First-principles data

We ran HSE on tetragonal LaTi2CoPd (space group I4mm, #107) and found that its density of states within about 0.2 eV of the Fermi level is 0.621 states/eV per atom.